Calculated properties

At the PBE level, monoclinic Ta₄As₃P [C2] shows a mean bond length at the As site for 6-fold coordination of 2.615 angstrom and a mean bond length at the P site for 6-fold coordination of 2.583 angstrom.
According to PBE+D3(BJ), monoclinic Bi₂As₂SeTe₅ [P2/m] has a mean bond length at the As site for 6-fold coordination of 2.909 angstrom.